DFT results

With PBEsol, we obtain for tetragonal indium orthoniobate (No. 88) a theoretical min. direct gap of 2.320 eV.